Within DFT-HSE06, oxygen interstitial near the interface between monoclinic HfO$_{2}$(001) and amorphous SiO$_{2}$ (5.5 Å inside a-SiO$_{2}$ from interface 1, coordinated by 1 O (q = +2) or 2 Si (q = -2)) (remark: one site in one model; a metastable level; includes a wider rearrangement of the stack; the defect moves or rebonds away from this site; its depth differs with its charge; this method missed its lab check) is found to have a (+2/+1) charge transition level above the VBM of monoclinic HfO$_{2}$ of 2.52 eV, a (+2/+1) defect level below E$_{C}$ of monoclinic HfO$_{2}$ of 3.16 eV, a thermodynamic charge-state transition energy (+2/+1) measured from the valence band top of amorphous SiO$_{2}$ of 3.07 eV, a trap level (+2/+1) below E$_{C}$ of a-SiO$_{2}$ of 4.41 eV, a (0/-1) charge transition level above the VBM of monoclinic HfO$_{2}$ of 3.43 eV and a (0/-1) defect level below E$_{C}$ of monoclinic HfO$_{2}$ of 2.25 eV.
Lithium at the carbon position in 3C-silicon carbide (charge state +1, 2 unpaired electrons, off-site Li resembling a vacancy-interstitial pair, free-carrier scattering neglected, defect concentration 1 × 10²⁰ cm⁻³) was studied in r2SCAN + T-matrix and Boltzmann transport (remark: this method missed its lab check on dopants that give free carriers; the defect's scattering is probably a little low; leaves out scattering by the defect's spin or reorientation; rough, as a distortion around the defect is nearly unstable), where its average phonon-defect scattering rate at 2 THz due to force-constant changes only equals 46 ns⁻¹, its average phonon-defect scattering rate at 3 THz due to force-constant changes only equals 260 ns⁻¹, its average phonon-defect scattering rate at 4 THz due to force-constant changes only equals 290 ns⁻¹, its average phonon-defect scattering rate at 6 THz due to force-constant changes only equals 200 ns⁻¹, its average phonon-defect scattering rate at 8 THz due to force-constant changes only equals 170 ns⁻¹ and its average phonon-defect scattering rate at 12 THz due to force-constant changes only equals 150 ns⁻¹.
Within ωB97M-V/SMD//B3LYP-D4, wet-etch acid hydrolysis of the Si-C bond of Si(OH)$_{3}$-C$_{2}$H$_{5}$ by H$_{3}$O⁺ in water (cluster model of a low-κ film as made or after plasma) (dissociative route in 1 M etchant with 3 extra explicit solvent waters) (remark: this method missed its lab check; no saddle was found, so a constrained structure stands in for it; probably too high, as the hydronium must stay beside the bond) is found to have a second-transition-state electronic energy ΔE measured from the isolated reactants (Si–O bond making) of 94.5 kJ/mol.
Yttrium at the lanthanum position in A-type lanthanum oxide (charge +1, spin 1/2, about C1 symmetry, nucleus: La with 7 O at 2.30 to 2.85 Å, 2.85 Å from the atom with the most spin) was studied in DFT-HSE06 (remark: the isotropic part lacks core polarization), where its principal ¹³⁹La hyperfine coupling of smallest magnitude equals -3.77 MHz, its intermediate-magnitude principal value of the HFC tensor A(¹³⁹La) equals -30.2 MHz and its largest-magnitude principal value of the HFC tensor A(¹³⁹La) equals -30.8 MHz.
Within transition-state theory with Eckart tunneling on ωB97M-V//ωB97X-D3(BJ), the gas-phase reaction Al(CH3CH(CH3)O)(CH3)2 + Si(OH)3(Si(OH)3) → Al(CH3CH(CH3)O)(Si(OH)3)(CH3) + Si(OH)3(CH3) (second reactant: a molecular model of an oxygen vacancy, which is an Si-Si bond; surface modeled: silica) (remark: not checked against measurements; the pair has a much lower bound form, so the molecule may stay on the site instead; another of the model's groups binds in the highest saddle, which may lie too low; a lower saddle may exist; overstated, as the saddle lies below the reactants) is found to have a log10 of the reaction efficiency k/k$_{coll}$ at 100 °C in the high-pressure limit of -10.4, a log10 of the reaction efficiency k/k$_{coll}$ at 200 °C in the high-pressure limit of -10.3, a log10 of the reaction efficiency k/k$_{coll}$ at 300 °C in the high-pressure limit of -10.1 and a log10 of the reaction efficiency k/k$_{coll}$ at 400 °C in the high-pressure limit of -10.0.
[Cr(C$_{3}$H$_{4}$N$_{2}$)$_{2}$(H$_{2}$O)$_{4}$]3+ in water (octahedral, quartet, ligand bound by 2 ring N, protonated at ring N ×2; ligand, in any protonation state: imidazole) was studied in B3LYP-D4/C-PCM with no outer waters, where its highest normal-mode frequency (harmonic) equals 3795 cm⁻¹.
Within DFT-r2SCAN, an O atom (bonded to 1 In and 3 Zn; to 2 In and 2 Zn without the defect; 3.91 Å from the defect) at an O vacancy holding one H (charge -1; as H on metal; the missing O was bonded to 1 In and 3 Zn; nearest metals Zn at 1.7 Å, In at 1.8 Å, Zn at 2.2 Å, Zn at 2.5 Å and Zn at 3.5 Å) in amorphous oxide with a metal composition of In:Ga:Zn = 1:1:2 (remark: not checked against measurements; a learned potential made the glass; it may ionize in a larger cell; metals trap two of the electrons, and in HSE06 such forms are almost never as stable as charge +1; without the cell's charged background, about 0.2 eV higher per unit of positive charge; with the core hole its sign may differ) is found to have a ΔE$_{B}$(O 1s, initial state) with respect to the pristine-film O average of -0.20 eV and a defect-induced initial-state shift in the O 1s binding energy of the same atom of 0.12 eV.
the reaction H2* → 2 H* on Ru(10-15) precovered with 3.0 tmm per nm² (1.35 nm² cell, tmm: trimethylenemethane) was studied in harmonic transition-state theory on r2SCAN+rVV10//rev-vdW-DF2 (remark: the same calculation in rev-vdW-DF2 missed its lab check on clean surfaces' barriers; the search may have missed a lower arrangement of the layer; no saddle was found on the path), where its decadic logarithm of the forward rate coefficient in s⁻¹ at 200 °C equals 12.8, its decadic logarithm of the forward rate coefficient in s⁻¹ at 300 °C equals 13.0, its decadic logarithm of the forward rate coefficient in s⁻¹ at 400 °C equals 13.1, its log10(k$_{rev}$/s⁻¹) at 300 °C, per site at unit coverages equals 7.8 and its common logarithm of the reaction probability per surface collision from the gas phase at 300 °C, layer blocking not included equals 0.0.
A Zn atom (neighbours O at 1.93, 1.96, 2.02 and 2.07 Å; nearest metal Zn at 3.00 Å; 3.52 Å from the defect) at interstitial H (charge +1; as a hydroxyl; nearest metals Zn at 2.4 Å, Ga at 2.4 Å, In at 2.4 Å, In at 2.5 Å and Zn at 2.6 Å) in amorphous oxide with a metal composition of In:Ga:Zn = 5:1:3 was studied in LAK on r2SCAN geometries (remark: such values missed their lab check; a learned potential made the glass; the sign means little, as η is near 1), where its ⁶⁷Zn NQCC (C_Q) equals -26.1 MHz and its electric-field-gradient (EFG) asymmetry η equals 0.91.
Within binary-encounter-Bethe (BEB) theory on G0W0 levels//ωB97X-D3(BJ), gaseous PdCp(OH) (name: (cyclopentadienyl)(hydroxo)palladium) (remark: not checked against measurements; a ground state's spin is unsure) is found to have an electron-impact total ionization cross section (TICS) at 8 eV of 0.0322 Å², an electron-impact total ionization cross section (TICS) at 10 eV of 0.510 Å², an electron-impact total ionization cross section (TICS) at 12 eV of 1.69 Å², an electron-impact total ionization cross section (TICS) at 15 eV of 3.95 Å², an electron-impact total ionization cross section (TICS) at 20 eV of 8.17 Å² and an electron-impact total ionization cross section (TICS) at 30 eV of 14.2 Å².
An O atom (neighbours Zn at 1.90 Å (which has 2 O), Zn at 1.99 Å (4 O), In at 2.21 Å (6 O); 2.29 Å from the defect) at an O vacancy holding one H (charge 0; as H on metal; the missing O was bonded to 1 In and 3 Zn; nearest metals Zn at 1.8 Å, Zn at 1.9 Å, In at 2.1 Å, Zn at 2.3 Å and Zn at 3.4 Å) in amorphous InGaZnO4 of low density (4.75 g/cm³) was studied in LAK on r2SCAN geometries (remark: not checked against measurements; a learned potential made the glass; this form is never the stable one in HSE06), where its ¹⁷O isotropic hyperfine coupling constant equals -52.6 MHz, its ¹⁷O hyperfine coupling A$_{xx}$ (smallest-magnitude principal value) equals -39.9 MHz, its principal ¹⁷O hyperfine coupling constant of intermediate magnitude equals -40.2 MHz and its ¹⁷O hyperfine principal value (largest in magnitude) equals -77.6 MHz.
Within harmonic transition-state theory on RPBE//rev-vdW-DF2, SiBr$_{2}$N(CH$_{3}$)$_{2}$* → N(CH$_{3}$)$_{2}$* + SiBr$_{2}$* on Si-terminated Mo$_{5}$Si$_{3}$(110) is found to have a decadic logarithm of the forward rate coefficient in s⁻¹ at 200 °C of 10.7, a decadic logarithm of the forward rate coefficient in s⁻¹ at 300 °C of 11.3, a decadic logarithm of the forward rate coefficient in s⁻¹ at 400 °C of 11.7 and a log10(k$_{rev}$/s⁻¹) at 300 °C, per site at unit coverages of 4.3.
Within rev-vdW-DF2, an ordered monolayer of the phosphonic acid C10H6F17O3P (R-PO(OH)2 → RPO3H* + H*, R = 1H,1H,2H,2H-perfluorodecyl, H* on a surface anion) on clean (10$\bar{1}$0) facet of GaN (3.04 molecules/nm², 1 per cell) (remark: this kind of calculation missed its lab check; such tilts were far too large; protons moved, so the layer isn't quite the equation's product) is found to have a tilt angle of the tails relative to the surface normal of 41 deg.
Within LAK on r2SCAN geometries, an In atom (with a share of the trapped electrons; neighbours O at 2.07, 2.13 and 2.13 Å; H at 2.34 Å; nearest metal In at 2.97 Å; 1.66 Å from the defect) at an O vacancy with one H 3.6 Å away (charge -1; as H on metal; the missing O was bonded to 3 In and 1 Zn; the metals nearest to the vacant site are In at 1.7 Å, In at 2.0 Å, In at 2.3 Å, In at 3.5 Å and In at 3.9 Å) in amorphous oxide with a metal composition of In:Ga:Zn = 10:1:1 (remark: such values missed their lab check, which had only other elements; a learned potential made the glass; it may ionize in a larger cell; metals trap two of the electrons, and in HSE06 such forms are almost never as stable as charge +1; the sign means little, as η is near 1) is found to have a quadrupole coupling constant C_Q of ¹¹⁵In of 202 MHz and an electric-field-gradient (EFG) asymmetry η of 0.91.
P on Si's site next to interstitial O in beta-Si3N4 (P63/m) (net spin 1 μB at charge -2 and 0 μB at charge -3, in a metastable form at charge -3) was studied in HISS (remark: one charge is never the lowest (negative U); this method missed its lab check), where its charge-state transition level (2-/3-) referenced to the VBM equals 5.38 eV and its charge-state transition level (2-/3-) under the CBM equals 1.24 eV.
Within collision theory for hard spheres 5 Å across, the gas-phase ligand exchange Ta((CH3)3CN)(N(CH3)2)3 + Al(CH3)2Cl → Ta((CH3)3CN)(N(CH3)2)2Cl + Al(N(CH3)2)(CH3)2 (remark: not checked against measurements; no saddle was found, and the real rate may be far lower; the pair may be trapped as a complex) is found to have an upper bound on log10(k$_{∞}$/cm³ molecule⁻¹ s⁻¹) at 100 °C of -9.6, an upper bound on log10(k$_{∞}$/cm³ molecule⁻¹ s⁻¹) at 200 °C of -9.5, an upper bound on log10(k$_{∞}$/cm³ molecule⁻¹ s⁻¹) at 300 °C of -9.5 and an upper bound on log10(k$_{∞}$/cm³ molecule⁻¹ s⁻¹) at 400 °C of -9.5.
A Si atom (bonded to 4 O at 1.58 to 1.69 Å; bonded to the added O; 2.8 Å into the amorphous SiO2 from the electrode's outer plane) at interstitial O (1.8 Å into the amorphous SiO2 from the electrode's outer plane) in a stack of amorphous SiO2 between TiN(001) electrodes with 1.7 more O per nm² was studied in r2SCAN ΔSCF (remark: atoms' shifts narrowly missed their lab check; one small model of the interface; the shift's zero is unsure by a few tenths of an eV; the frozen core made Si's shifts 12% too large in test molecules), where its Si 2p binding energy shift with respect to the average in defect-free amorphous SiO$_{2}$ at 3–5.5 Å from the metal equals -0.64 eV.
Within r2SCAN ΔSCF, an O atom (neighbours Ga at 1.91 Å (which has 6 O), Ga at 1.98 Å (5 O), In at 2.05 Å (5 O), In at 2.55 Å (6 O); 2.38 Å from the defect) at an O vacancy holding one H (charge -1; as H on metal; the missing O was bonded to 2 In and 1 Ga; nearest metals Ga at 1.9 Å, In at 2.1 Å, In at 2.3 Å, In at 3.2 Å and Ga at 3.3 Å) in non-crystalline In-Ga oxide of metal composition In:Ga = 2:1 (remark: not checked against measurements; a learned potential made the glass; metals trap two of the electrons, and in HSE06 such forms are almost never as stable as charge +1; without the cell's charged background, about 0.2 eV higher per unit of positive charge) is found to have a ΔBE(O 1s) relative to the O mean in the defect-free film of -0.11 eV.
gaseous TaMe5 (name: pentamethyltantalum) was studied in G0W0@ωB97X-D3(BJ)//ωB97X-D3(BJ) (remark: not checked against measurements), where its ionization energy of occupied level 7, counted from the highest, degenerate levels grouped equals 13.5 eV, its ionization energy of occupied level 8, counted from the highest, degenerate levels grouped equals 14.2 eV, its ionization energy of occupied level 9, counted from the highest, degenerate levels grouped equals 14.6 eV, its ionization energy of occupied level 10, counted from the highest, degenerate levels grouped equals 21.2 eV and its ionization energy of occupied level 11, counted from the highest, degenerate levels grouped equals 22.0 eV.
Within optB88-vdW//rev-vdW-DF2, the reaction Co(CH2CHCH2)(CO)3* + H* → Co(CO)3* + CH3CHCH2* on Co/Si-terminated CoSi(100) precovered with 15.4 H per nm² (1.56 nm² cell) (remark: the same calculation in rev-vdW-DF2 missed its lab check on clean surfaces' barriers; an adsorbed state may be short-lived; the barrier may be too low, as DFT didn't follow the whole path; only an estimate, as no saddle converged; further bonds break past the saddle) is found to have a transition-state energy relative to the separately adsorbed reactants of 0.82 eV.
Within DFT-r2SCAN, zinc at the indium position adjacent to nitrogen at the oxygen position in bixbyite indium oxide (Ia$\bar{3}$) (charge +4, C1 symmetry, atom: the defect's N, with 2 O and 1 Zn as neighbours) (remark: the defect has a further local mode, which wasn't calculated) is found to have a single-atom spring constant k$_{max}$ along the stiffest direction with all other atoms clamped of 57.5 eV/Å², a self-force constant along the middle principal axis with the rest of the lattice frozen of 55.8 eV/Å² and a minimum principal value of the onsite force-constant tensor Φ$_{ii}$ (all other atoms clamped) of 2.40 eV/Å².
Within ωB97M-V/SMD//B3LYP-D4, the second activated complex formed when an aqueous OH⁻ ion cleaves the silicon–germanium bond of the SiGe model compound Si(GeH$_{3}$)(OH)$_{2}$-GeH$_{3}$ (4 further explicit waters, etchant at 1 mol/L, associative path; at this point: Si-Ge breaks) is found to have a WBI of the Si–Ge bond to the leaving group of 0.46, a charge of the central Si in Knizia's intrinsic atomic orbital scheme of 1.39 e and a leaving-germanium IAO charge of -0.20 e.
pyridine adsorbed on hydroxylated monoclinic ZrO2(-111), with 2.3 terminal OH, 2.3 bridging OH and 2.3 H2O per nm² (associative (non-dissociative) adsorption at 0.75 nm⁻²) was studied in rev-vdW-DF2//r2SCAN+rVV10 (remark: not checked against measurements), where its E$_{ads}$ (negative for stable adsorption) equals -1.19 eV.
Within DFT-r2SCAN, Be on C's site next to Be on C's site in C (Fd-3m) (in its lowest form at each charge) is found to have an Ω$_{rel}$ at q = 0 of 6.3 Å³, a slope of the defect formation energy versus biaxial strain in the (001) plane (tensile positive) for charge state 0 of -316 meV/%, a lowest slope of formation energy vs. tensile strain among defect orientations, uniaxial stress along [110], charge 0 of -236 meV/% and a strain derivative of the defect formation energy for uniaxial stress along [110] (tensile strain positive), charge state 0, maximum over defect orientations of -76 meV/%.
Within DFT-HSE06, La on Hf's site in HfO2 (Pca21) (net spin 1 μB at charge 0 and 0 μB at charge -1) (remark: the same atoms are lower as another defect; from an extrapolated curve; such values missed their lab check) is found to have a reorganization energy in charge state 0, from the optimized geometry of charge state -1 of 1.06 eV and a mean number of phonons emitted (Huang–Rhys factor) on relaxing in charge state 0 from the charge -1 geometry of 31.
an interstitial Mn solute atom in organically modified silicate glass (SiCOH) with two methyl groups to every three Si (net charge 0, mean of the cells) was studied in r2SCAN+rVV10 on r2SCAN geometries (remark: not checked against measurements; the glass is a bond-switching model), where its migration energy barrier to a distance of 10 Å, referenced to the lowest site equals 2.17 eV.
Tungsten at the carbon position in orthorhombic silicon carbodiimide nitride (Si$_{2}$CN$_{4}$) (Aea2) (using elemental reference phases for the atomic chemical potentials) was studied in DFT-HSE06 (remark: a hybrid suits this metal reservoir poorly; not checked against measurements), where its energy of defect formation with the Fermi level at the gap centre equals 3.50 eV, its stable charge state q at midgap E$_{F}$ equals 0.00 e, its E$_{f}$(q = +2, E$_{F}$ = E$_{VBM}$) equals -0.79 eV, its E$_{f}$(q = +1, E$_{F}$ = E$_{VBM}$) equals 1.07 eV, its E$_{f}$(q = 0, E$_{F}$ = E$_{VBM}$) equals 3.50 eV and its E$_{f}$(q = -1, E$_{F}$ = E$_{VBM}$) equals 6.44 eV.
a single Ag adatom on 3% biaxially tensile-strained Ti(0001) was studied in transition-state theory on r2SCAN+rVV10 with PBEsol's prefactor (remark: not checked against measurements; only a scale, as the barrier is under 3 kT), where its adatom hop rate per path along the easy diffusion direction at 25 °C equals 1.8e+11 s⁻¹, its adatom hop rate per path along the easy diffusion direction at 100 °C equals 2.7e+11 s⁻¹, its adatom hop rate per path along the easy diffusion direction at 250 °C equals 4.5e+11 s⁻¹ and its adatom hop rate per path along the easy diffusion direction at 400 °C equals 6e+11 s⁻¹.
the aqueous oxidation of the Ge-Si bond of GeH2-Si on an edge of a ten-atom cage cut from silicon and capped with H, as on a (100) face, with Si elsewhere (a cluster model of SiGe) by H2O2 (3 more waters included explicitly, 1 mol dm⁻³ etchant, oxidation proceeds stepwise) was studied in r2SCAN-D4/SMD//B3LYP-D4 (remark: this method missed its lab check; ωB97M-V's barriers for Ge and SiGe are far above those from measured etch rates), where its activation free energy at 25 °C (largest rise from the reactants or any earlier minimum) equals 91.3 kJ/mol and its decadic logarithm of the Eyring–Polanyi rate per bond in s⁻¹ at 25 °C with etchant at 1 mol dm⁻³ equals -3.2.
The zinc vacancy adjacent to silver at the zinc position in zincite (zinc oxide) (charge 0, spin 1/2, about Cs symmetry, nucleus: O with 4 Zn at 1.98 Å, 2.98 Å from the atom with the most spin) was studied in DFT-HSE06, where its ¹⁷O isotropic hyperfine coupling constant equals -4.44 MHz, its anisotropic part b of the ¹⁷O hyperfine interaction (A∥ = a$_{iso}$ + 2b) equals -5.87 MHz, its Voronoi spin population of the atom equals 0.031 electrons, its site-projected net spin of s character (PAW sphere) equals 0.001 electrons and its p contribution to the site's PAW-sphere spin magnetisation equals 0.029 electrons.
the reaction SiH3CH3* → SiH2CH3* + H* on Si-terminated tetragonal MoSi2(112) precovered with 6.5 CH3 per nm² (1.24 nm² cell) was studied in RPBE//rev-vdW-DF2 (remark: the layer has a lower arrangement that the search missed; the barrier may be far too high, as the path may not begin at the reactant's lowest pose; the surface itself rearranges; counts from the reactant's rearranged layer; the top may be too high, as its layer is in a higher form than the reactant's; may include a further rebuilding of the surface; the barrier may be far too high, as the top wasn't joined to the reactant; no saddle, as the path falls straight to the products), where its highest energy on the proposed pathway, relative to the vapour-phase reactant equals 1.71 eV.
Within transition-state theory on PBEsol with r2SCAN+rVV10's prefactor, a single Cr adatom at an A step (with a square microfacet) of Au(111) (remark: the same calculation in r2SCAN+rVV10 missed its lab check on barriers) is found to have a hopping rate per path for step descent at 25 °C of 65000 s⁻¹, a hopping rate per path for step descent at 100 °C of 2.1e+06 s⁻¹, a hopping rate per path for step descent at 250 °C of 1.2e+08 s⁻¹ and a hopping rate per path for step descent at 400 °C of 1e+09 s⁻¹.